Task: estimate the DFT (r2SCAN) result for Fe7 Ni1 (No. 229).
Answer: density of electronic states at εF 0.30 per eV per atom

Task: estimate the DFT (r2SCAN) result for gamma-Mg17Al12.
Answer: 3p orbital population per Al atom (occupied states) 3.0 and occupied Al 3p band centre relative to EF -3.23 eV

Task: estimate the DFT (r2SCAN) result for Cu1 Pt1 Si1 (No. 62).
Answer: volume 14 A^3/atom

Q: What does DFT (r2SCAN) give for Ir5 Zn1 (No. 123)?
A: The bulk modulus B is 303 GPa.

Task: estimate the DFT (r2SCAN) result for Y2MnS4 (Cmc21).
Answer: hole effective mass along c 2.3 m_0, effective hole mass parallel to b 5.0 m_0 and effective mass of holes in the a direction 7.6 m_0

Q: What does hybrid DFT (HSE06) give for F8 Na2 Sr1 U1 (No. 119)?
A: The maximum absolute local magnetic moment on U (atomic-sphere integration) is 1.71 μ_B.

Task: estimate the DFT (r2SCAN) result for Ce2ONSe (P3m1).
Answer: 2p orbital population per N atom (occupied states) 3.8, occupied N 2p band centre relative to EF -2.63 eV, 4p orbital population per Se atom (occupied states) 4.5 and occupied Se 4p band centre relative to EF -2.92 eV

Q: What does DFT (r2SCAN) give for Cr1 Mn4 V5 (No. 123) (remark: may be wrong, to judge by measurements)?
A: The Curie temperature is 2540 K, the mean-field critical temperature is 3630 K, the θCW is -7610 K and the magnon bandwidth is 959 meV.